formula & space group & system & theory & nearest-neighbour distance d_NN of Pt (neighbour: As), charge +1 [Å] & displacement of Pt from the lattice site in charge state +1 [Å] & nearest-neighbour distance d_NN of Pt (neighbour: As), charge 0 [Å] & displacement of Pt from the lattice site in charge state 0 [Å] & nearest-neighbour distance d_NN of Pt (neighbour: As), charge -2 [Å] & displacement of Pt from the lattice site in charge state -2 [Å] \\
\hline
InAl3As4 & P-43m & platinum replacing aluminum (Pt_{Al}), atomically ordered alloy & r²SCAN & 2.45 & 0.07 & 2.45 & 0.10 & 2.46 & 0.02 \\